Calculated properties

Calculations on a vacancy of Hf in monoclinic HfO2 [P21/c] (net spin 1 μB at charge -1 and 0 μB at charge -2, in a metastable form at charge -1) with r2SCAN meta-GGA (remark: one charge is never the lowest (negative U); such energies were too low in their lab check) yield a classical (Franck-Condon) emission energy for radiative electron capture at charge -1 of 1.91 eV.